According to r2SCAN+rVV10, a 6-atom Nb cluster on Cu(100) (unreacted with the surface) (remark: this method missed its lab check) has an energy of the non-flat (heaped or upright) geometry referenced to the flat-lying geometry of 1.14 eV.